Zr3AlN [Cmcm, No. 63], -0.8% equibiaxial strain in (010); HSEsol; DOS within ~0.2 eV of E_F 0.401 states/eV per atom
MnPd2Ga [Fm-3m, No. 225]; r²SCAN; bulk modulus 154 GPa